## Al6NP4As [P3m1], at 2 gigapascals
GFN1-xTB (tight binding) results
average volume per atom: 19.5 Å3/atom